Calculated properties

compound & symmetry & case & method & result \\
\hline
Ni$_2$PtGe$_4$ & #166 & - & DFT (LDA) & electronic density of states near the Fermi level (within about 0.2 eV) 0.343 states/eV per atom \\
Ir$_3$Nb & #221 & Na substituting for Ir, substitution level 1/24 & DFT-HSE06 & electronic density of states near the Fermi level (within about 0.4 eV) 0.309 states/eV per atom \\
Zn$_6$CaSr$_5$ & #65 & - & PET-MAD-S 1.6 (machine-learned potential) & ΔH$_f$ -0.19 eV per atom \\
Al$_2$AgCo & #164 & (10$\bar{1}$0) surface, film thickness 9.8 Å & DFT-PBEsol & electronic density of states near the Fermi level (within about 0.2 eV) 0.483 states/eV per atom; spin polarization ratio near the Fermi energy -12.56 %; largest local magnetic moment (spin contribution) 0.584 μ_B \\
Sc6Cu2O & P21/c & - & DFT-PBEsol & calculated ε(lowest unoccupied) − ε(highest occupied) 0.000 eV \\
HfPTe & #71 & (010) surface, film thickness 11.1 Å & DFT-r2SCAN & vacuum work function 4.95 eV \\
Nb$_3$Ta$_5$C$_4$ & #8 & neutral Ta monovacancy (site 2 of 5), supercell size: 36 atoms & DFT-r2SCAN & electronic density of states near the Fermi level (within about 0.4 eV) 0.400 states/eV per atom \\
Al$_4$GaB$_3$N$_8$ & #8 & neutral Ga-on-B antisite defect (site 1 of 3), supercell size: 32 atoms & DFT-r2SCAN & calculated largest energy gap near the Fermi level 4.740 eV; calculated ε(lowest unoccupied) − ε(highest occupied) 4.740 eV \\